Relaxed structures from a DFT study of Si on Ga's site at the As core of the Lomer edge dislocation in GaAs (F-43m)

They can include metastable forms and reference structures, such as a clean host or a free molecule. Learned potentials proposed many of the starting structures, and made any amorphous part.

The defect in the dipole's cell (As280Ga279Si, charge +1), relaxed in r2SCAN:
560
Lattice="19.9079 -20.1493 -2.0116 19.9108 20.1493 1.9971 0 0 16.0337" pbc="T T T"
Ga 19.95 -18.003 -0.012
As 18.083 -16.5 -0.016
As 22.035 -16.546 -0.018
Ga 24.446 -12.284 -0.001
Ga 20.447 -12.217 -0.003
Ga 16.534 -12.142 0.003
Ga 12.624 -11.979 -0.003
As 26.517 -10.885 -0.008
As 18.524 -10.755 0.005
As 22.466 -10.81 0.002
As 10.612 -10.672 -0.004
As 14.632 -10.678 -0.004
Ga 8.633 -6.674 -0.004
Ga 12.598 -6.676 -0.006
Ga 16.505 -6.572 -0.01
Ga 20.366 -6.465 0.001
Ga 24.37 -6.474 -0.012
Ga 28.465 -6.381 -0.011
Ga 32.58 -6.381 -0.012
As 10.616 -5.363 -0.005
As 6.728 -5.221 -0.003
As 14.509 -5.233 -0.01
As 18.353 -5.037 -0.008
As 22.319 -5.026 -0.009
As 26.351 -4.982 -0.014
As 34.692 -4.978 -0.012
As 30.522 -4.858 -0.012
Ga 9.403 -1.24 -0.005
Ga 11.837 -1.241 -0.004
Ga 5.558 -0.822 -0.001
Ga 15.68 -0.822 -0.007
Ga 1.543 -0.746 -0.001
Ga 19.692 -0.74 -0.007
Ga 23.726 -0.697 -0.009
Ga 37.32 -0.704 -0.014
Ga 27.814 -0.622 -0.011
Ga 33.223 -0.627 -0.012
As 19.555 -19.399 1.996
Ga 18.29 -15.092 1.995
Ga 22.264 -15.136 1.996
As 20.331 -13.671 1.984
As 24.353 -13.738 1.998
As 16.472 -13.521 2.001
Ga 18.529 -9.352 2.007
Ga 22.457 -9.356 2.006
Ga 26.505 -9.393 1.996
Ga 10.611 -9.33 2
Ga 14.622 -9.331 2
As 8.604 -8.014 2.001
As 12.621 -8.016 1.999
As 16.575 -7.933 1.999
As 20.471 -7.897 1.999
As 24.468 -7.928 1.996
As 28.514 -7.877 1.994
Ga 10.617 -4.031 1.999
Ga 6.847 -3.861 2.001
Ga 14.391 -3.868 1.996
Ga 18.16 -3.622 1.997
Ga 22.13 -3.592 1.996
Ga 26.216 -3.523 1.992
Ga 34.828 -3.523 1.992
Ga 30.519 -3.364 1.993
As 8.794 -2.512 1.999
As 12.444 -2.518 1.998
As 5.122 -2.21 2.003
As 16.111 -2.216 1.997
As 20.049 -2.148 1.996
As 24.058 -2.117 1.995
As 36.991 -2.119 1.991
As 28.218 -2.026 1.992
As 32.824 -2.027 1.993
Ga 8.191 1.907 2.002
Ga 13.056 1.906 1.999
Ga 4.053 2.109 1.996
Ga 17.182 2.098 1.997
Ga 21.192 2.147 1.996
Ga 25.127 2.206 1.996
Ga 35.923 2.209 1.984
Ga 28.789 2.68 1.993
Ga 32.255 2.678 1.993
As 10.62 3.104 2.001
As 6.245 3.466 2.004
As 14.995 3.466 1.999
As 19.098 3.584 1.997
As 23.068 3.638 1.996
As 26.768 3.932 1.994
As 34.278 3.931 1.994
As 30.524 4.276 1.993
Ga 8.608 7.715 2.003
Ga 12.638 7.715 2
Ga 16.712 7.865 1.998
Ga 20.703 7.9 1.997
Ga 24.595 8.008 1.995
Ga 28.507 8.171 1.994
As 10.62 9.241 2.001
As 14.632 9.264 1.999
As 18.689 9.337 1.998
As 22.61 9.397 1.995
As 26.502 9.472 1.995
Ga 24.645 13.587 1.995
Ga 16.765 13.679 1.999
Ga 20.775 13.673 1.997
As 18.824 15.122 1.998
As 22.787 15.114 1.996
Ga 19.952 -18 4.001
As 22.045 -16.559 4
As 18.076 -16.508 4
Ga 24.44 -12.28 3.999
Ga 20.441 -12.243 4
Ga 16.538 -12.139 4.002
Ga 12.624 -11.978 4.003
As 26.517 -10.884 3.998
As 18.529 -10.756 4.002
As 22.457 -10.813 3.999
As 10.611 -10.672 4.004
As 14.632 -10.679 4.002
Ga 8.63 -6.672 4.006
Ga 12.595 -6.673 4.003
Ga 16.496 -6.56 4.002
Ga 20.367 -6.468 4
Ga 24.379 -6.463 3.999
Ga 28.469 -6.378 3.998
Ga 32.582 -6.38 3.997
As 10.614 -5.361 4.004
As 6.726 -5.219 4.006
As 14.502 -5.225 4.003
As 18.354 -5.036 4.001
As 22.319 -5.025 4
As 26.357 -4.975 3.998
As 34.694 -4.976 3.997
As 30.525 -4.856 3.997
Ga 9.404 -1.24 4.004
Ga 11.839 -1.244 4.004
Ga 5.555 -0.814 4.004
Ga 15.68 -0.824 4.002
Ga 1.542 -0.738 4.006
Ga 19.692 -0.741 4.001
Ga 23.727 -0.697 3.999
Ga 37.323 -0.698 3.994
Ga 27.813 -0.624 3.998
Ga 33.229 -0.622 3.995
As 7.756 0.529 4.006
As 13.484 0.525 4.003
As 3.676 0.707 4.004
As 17.556 0.693 4.001
As 21.586 0.745 4
As 25.621 0.817 4
As 35.433 0.822 3.992
As 29.279 1.34 3.997
As 31.767 1.342 3.997
Ga 10.624 4.63 4.005
Ga 6.412 4.909 4.007
Ga 14.835 4.908 4.003
Ga 18.886 5.008 4.001
Ga 22.85 5.054 4
Ga 26.677 5.305 3.998
Ga 34.365 5.305 3.998
Ga 30.521 5.576 3.997
As 8.587 6.212 4.006
As 12.655 6.211 4.004
As 16.796 6.411 4.002
As 20.813 6.477 4.001
As 24.664 6.631 3.999
As 28.513 6.837 3.998
As 32.531 6.836 3.997
Ga 10.62 10.745 4.005
Ga 14.644 10.754 4.004
Ga 18.689 10.782 4.002
Ga 22.612 10.79 4
Ga 26.513 10.818 3.999
As 16.679 12.22 4.003
As 24.563 12.219 3.999
As 12.631 12.272 4.004
As 20.671 12.251 4.001
Ga 22.984 16.525 4.001
Ga 19.013 16.552 4.002
As 21.094 18.003 4.002
As 19.555 -19.399 6.007
Ga 18.29 -15.092 6.006
Ga 22.264 -15.136 6.005
As 20.331 -13.671 6.016
As 24.353 -13.738 6.001
As 16.471 -13.521 6.003
Ga 18.529 -9.352 5.996
Ga 22.457 -9.356 5.993
Ga 26.505 -9.393 6.001
Ga 10.611 -9.33 6.008
Ga 14.621 -9.331 6.004
As 8.604 -8.015 6.009
As 12.621 -8.016 6.007
As 16.575 -7.933 6.005
As 20.471 -7.897 6.002
As 24.467 -7.928 6.002
As 28.513 -7.877 6.002
Ga 10.616 -4.031 6.009
Ga 6.844 -3.856 6.01
Ga 14.39 -3.868 6.011
Ga 18.159 -3.622 6.004
Ga 22.13 -3.592 6.003
Ga 26.216 -3.523 6.005
Ga 34.83 -3.521 6.001
Ga 30.52 -3.363 6.002
As 8.794 -2.51 6.009
As 12.443 -2.518 6.011
As 5.12 -2.203 6.011
As 16.11 -2.215 6.007
As 20.049 -2.148 6.006
As 24.058 -2.117 6.004
As 36.992 -2.115 5.999
As 28.219 -2.026 6.004
As 32.827 -2.024 6.001
Ga 8.192 1.909 6.01
Ga 13.055 1.906 6.006
Ga 4.058 2.103 6.012
Ga 17.182 2.098 6.005
Ga 21.192 2.147 6.004
Ga 25.126 2.206 6.004
Ga 35.923 2.207 5.998
Ga 28.789 2.679 6.002
Ga 32.255 2.679 6
As 10.62 3.104 6.009
As 6.245 3.467 6.01
As 14.995 3.466 6.007
As 19.098 3.584 6.005
As 23.067 3.638 6.005
As 26.768 3.932 6.002
As 34.279 3.931 6
As 30.523 4.276 6.001
Ga 8.607 7.717 6.009
Ga 12.638 7.716 6.008
Ga 16.713 7.865 6.007
Ga 20.703 7.9 6.005
Ga 24.595 8.008 6.003
Ga 28.507 8.171 6.002
As 10.62 9.242 6.009
As 14.632 9.264 6.008
As 18.689 9.337 6.006
As 22.61 9.397 6.004
As 26.501 9.472 6.003
Ga 24.644 13.588 6.004
Ga 16.766 13.68 6.007
Ga 20.775 13.675 6.006
As 18.824 15.123 6.007
As 22.787 15.116 6.006
Ga 19.95 -18.003 8.014
As 18.083 -16.5 8.016
As 22.035 -16.546 8.019
Ga 24.445 -12.284 8
Ga 20.446 -12.217 8.004
Ga 16.534 -12.142 8
Ga 12.624 -11.979 8.009
As 26.517 -10.885 8.005
As 18.523 -10.755 7.999
As 22.465 -10.81 7.996
As 10.612 -10.673 8.012
As 14.632 -10.678 8.008
Ga 8.632 -6.673 8.013
Ga 12.598 -6.675 8.012
Ga 16.504 -6.572 8.014
Ga 20.366 -6.465 7.999
Ga 24.37 -6.474 8.01
Ga 28.466 -6.381 8.007
Ga 32.581 -6.381 8.005
As 10.616 -5.363 8.013
As 6.727 -5.22 8.012
As 14.509 -5.232 8.016
As 18.353 -5.036 8.01
As 22.318 -5.026 8.009
As 26.351 -4.982 8.01
As 34.693 -4.977 8.004
As 30.522 -4.858 8.006
Ga 9.402 -1.238 8.013
Ga 11.837 -1.24 8.013
Ga 5.554 -0.814 8.018
Ga 15.68 -0.822 8.01
Ga 1.542 -0.738 8.018
Ga 19.692 -0.74 8.009
Ga 23.726 -0.697 8.008
Ga 37.323 -0.698 8.004
Ga 27.814 -0.622 8.007
Ga 33.229 -0.622 8.005
As 7.754 0.531 8.014
As 13.484 0.527 8.011
As 3.675 0.707 8.021
As 17.556 0.694 8.009
As 21.586 0.746 8.009
As 25.621 0.818 8.009
As 35.432 0.822 8.005
As 29.28 1.342 8.006
As 31.767 1.342 8.004
Ga 10.623 4.63 8.012
Ga 6.412 4.909 8.014
Ga 14.835 4.908 8.011
Ga 18.886 5.008 8.01
Ga 22.85 5.054 8.009
Ga 26.677 5.305 8.006
Ga 34.365 5.304 8.002
Ga 30.521 5.576 8.005
As 8.587 6.212 8.013
As 12.655 6.211 8.012
As 16.796 6.411 8.011
As 20.813 6.477 8.009
As 24.664 6.631 8.007
As 28.513 6.837 8.006
As 32.531 6.836 8.003
Ga 10.62 10.745 8.013
Ga 14.644 10.754 8.012
Ga 18.689 10.782 8.011
Ga 22.612 10.79 8.008
Ga 26.513 10.817 8.007
As 16.679 12.22 8.011
As 24.563 12.219 8.007
As 12.631 12.272 8.012
As 20.671 12.251 8.009
Ga 22.983 16.529 8.009
Ga 19.013 16.555 8.01
As 21.094 18.008 8.009
As 19.554 -19.408 10.012
Ga 18.268 -15.098 10.035
Ga 22.281 -15.139 10.036
As 24.359 -13.742 10.004
As 16.464 -13.52 10.006
Ga 18.548 -9.362 9.991
Ga 22.431 -9.365 9.989
Ga 26.498 -9.398 10.009
Ga 10.614 -9.332 10.017
Ga 14.624 -9.335 10.012
As 8.606 -8.015 10.018
As 12.624 -8.018 10.017
As 16.585 -7.949 10.025
As 20.468 -7.889 10.011
As 24.453 -7.944 10.021
As 28.507 -7.88 10.011
Ga 10.617 -4.03 10.017
Ga 6.846 -3.861 10.017
Ga 14.389 -3.866 10.016
Ga 18.16 -3.62 10.012
Ga 22.128 -3.591 10.011
Ga 26.216 -3.521 10.011
Ga 34.828 -3.523 10.009
Ga 30.519 -3.364 10.01
As 8.794 -2.511 10.017
As 12.443 -2.516 10.017
As 5.122 -2.21 10.019
As 16.111 -2.215 10.014
As 20.049 -2.146 10.013
As 24.058 -2.117 10.012
As 36.991 -2.119 10.006
As 28.218 -2.026 10.011
As 32.824 -2.027 10.008
Ga 8.191 1.908 10.018
Ga 13.056 1.907 10.015
Ga 4.052 2.11 10.028
Ga 17.182 2.098 10.013
Ga 21.192 2.147 10.013
Ga 25.127 2.207 10.013
Ga 35.923 2.209 10.012
Ga 28.789 2.681 10.01
Ga 32.255 2.678 10.008
As 10.619 3.104 10.017
As 6.244 3.466 10.017
As 14.995 3.466 10.015
As 19.098 3.585 10.014
As 23.068 3.638 10.013
As 26.768 3.933 10.011
As 34.278 3.931 10.006
As 30.524 4.277 10.01
Ga 8.608 7.715 10.016
Ga 12.637 7.715 10.016
Ga 16.712 7.865 10.015
Ga 20.703 7.9 10.013
Ga 24.595 8.008 10.011
Ga 28.507 8.171 10.01
As 10.62 9.241 10.017
As 14.632 9.264 10.016
As 18.689 9.337 10.015
As 22.61 9.397 10.012
As 26.502 9.472 10.011
Ga 24.645 13.588 10.011
Ga 16.765 13.68 10.015
Ga 20.775 13.674 10.014
As 18.824 15.123 10.014
As 22.787 15.115 10.012
As 20.337 -13.636 10.059
Ga 19.949 -18.017 12.018
As 22.047 -16.576 12.017
As 18.069 -16.527 12.017
Ga 24.431 -12.318 12.016
Ga 16.538 -12.171 12.019
Si 20.43 -12.244 12.017
Ga 12.639 -11.981 12.02
As 26.49 -10.888 12.015
As 18.566 -10.789 12.018
As 22.402 -10.85 12.017
As 10.623 -10.674 12.021
As 14.654 -10.678 12.019
Ga 8.632 -6.674 12.022
Ga 12.598 -6.675 12.02
Ga 16.501 -6.564 12.019
Ga 20.366 -6.463 12.017
Ga 24.372 -6.468 12.015
Ga 28.465 -6.381 12.014
Ga 32.58 -6.381 12.013
As 10.616 -5.362 12.021
As 6.728 -5.221 12.021
As 14.506 -5.229 12.02
As 18.353 -5.035 12.018
As 22.318 -5.024 12.017
As 26.352 -4.98 12.015
As 34.692 -4.978 12.012
As 30.521 -4.858 12.014
Ga 9.403 -1.24 12.021
Ga 11.837 -1.241 12.021
Ga 5.558 -0.822 12.023
Ga 15.68 -0.822 12.019
Ga 1.543 -0.746 12.025
Ga 19.692 -0.739 12.018
Ga 23.726 -0.697 12.016
Ga 37.32 -0.704 12.011
Ga 27.813 -0.622 12.015
Ga 33.223 -0.627 12.012
As 7.755 0.529 12.022
As 13.485 0.527 12.019
As 3.679 0.696 12.024
As 17.556 0.695 12.018
As 21.586 0.746 12.017
As 25.621 0.818 12.017
As 35.426 0.813 12.009
As 29.279 1.342 12.014
As 31.766 1.341 12.013
Ga 10.624 4.629 12.021
Ga 6.419 4.9 12.022
Ga 14.834 4.908 12.02
Ga 18.885 5.008 12.018
Ga 22.85 5.055 12.017
Ga 26.677 5.306 12.015
Ga 34.359 5.298 12.011
Ga 30.522 5.576 12.014
As 8.586 6.211 12.021
As 12.653 6.211 12.02
As 16.796 6.412 12.019
As 20.814 6.477 12.018
As 24.664 6.632 12.016
As 28.514 6.837 12.014
As 32.532 6.837 12.012
Ga 10.616 10.744 12.021
Ga 14.642 10.753 12.02
Ga 18.688 10.782 12.019
Ga 22.612 10.79 12.016
Ga 26.514 10.817 12.016
As 16.677 12.219 12.02
As 24.564 12.219 12.015
As 12.628 12.271 12.021
As 20.671 12.251 12.017
Ga 22.984 16.525 12.017
Ga 19.013 16.552 12.019
As 21.094 18.003 12.017
As 19.554 -19.408 14.023
Ga 18.268 -15.097 13.999
Ga 22.282 -15.14 13.999
As 24.359 -13.742 14.028
As 20.337 -13.635 13.975
As 16.464 -13.52 14.032
Ga 18.549 -9.362 14.046
Ga 22.433 -9.365 14.044
Ga 26.498 -9.398 14.021
Ga 10.614 -9.332 14.025
Ga 14.625 -9.336 14.026
As 8.606 -8.016 14.025
As 12.625 -8.018 14.023
As 16.586 -7.949 14.013
As 20.469 -7.889 14.023
As 24.454 -7.944 14.01
As 28.507 -7.88 14.018
Ga 10.617 -4.03 14.025
Ga 6.847 -3.861 14.026
Ga 14.39 -3.866 14.024
Ga 18.161 -3.62 14.023
Ga 22.129 -3.591 14.022
Ga 26.216 -3.521 14.019
Ga 34.827 -3.524 14.017
Ga 30.518 -3.365 14.018
As 8.794 -2.511 14.025
As 12.443 -2.516 14.025
As 5.122 -2.211 14.028
As 16.111 -2.215 14.023
As 20.049 -2.146 14.022
As 24.058 -2.117 14.02
As 36.99 -2.121 14.016
As 28.218 -2.026 14.019
As 32.823 -2.028 14.017
Ga 8.194 1.905 14.027
Ga 13.056 1.906 14.024
Ga 4.066 2.09 14.029
Ga 17.182 2.098 14.022
Ga 21.192 2.147 14.021
Ga 25.126 2.207 14.021
Ga 35.907 2.193 14.015
Ga 28.789 2.68 14.018
Ga 32.252 2.678 14.017
As 10.621 3.104 14.025
As 6.247 3.463 14.027
As 14.995 3.466 14.024
As 19.098 3.585 14.022
As 23.068 3.638 14.022
As 26.768 3.933 14.019
As 34.277 3.929 14.017
As 30.523 4.277 14.018
Ga 8.595 7.712 14.026
Ga 12.632 7.715 14.025
Ga 16.71 7.865 14.023
Ga 20.703 7.9 14.022
Ga 24.598 8.009 14.02
Ga 28.514 8.171 14.019
As 10.609 9.24 14.026
As 14.628 9.264 14.024
As 18.688 9.337 14.023
As 22.611 9.397 14.02
As 26.506 9.471 14.02
Ga 24.645 13.587 14.02
Ga 16.765 13.679 14.024
Ga 20.775 13.673 14.022
As 18.824 15.122 14.022
As 22.787 15.114 14.021
As 7.755 0.529 16.032
As 13.485 0.526 16.028
As 3.679 0.695 16.034
As 17.556 0.694 16.026
As 21.586 0.746 16.025
As 25.621 0.818 16.025
As 35.426 0.813 16.021
As 29.279 1.342 16.023
As 31.766 1.341 16.022
Ga 10.624 4.628 16.03
Ga 6.419 4.9 16.033
Ga 14.834 4.908 16.028
Ga 18.886 5.008 16.027
Ga 22.85 5.054 16.026
Ga 26.677 5.306 16.023
Ga 34.358 5.298 16.023
Ga 30.521 5.576 16.022
As 8.586 6.211 16.032
As 12.653 6.211 16.029
As 16.796 6.411 16.028
As 20.813 6.477 16.026
As 24.664 6.632 16.024
As 28.514 6.837 16.023
As 32.532 6.837 16.023
Ga 10.616 10.744 16.03
Ga 14.642 10.753 16.029
Ga 18.688 10.782 16.027
Ga 22.612 10.79 16.025
Ga 26.515 10.817 16.024
As 16.677 12.219 16.028
As 24.564 12.218 16.024
As 12.628 12.271 16.029
As 20.671 12.25 16.026
Ga 22.985 16.524 16.026
Ga 19.012 16.551 16.027
As 21.094 18.001 16.026
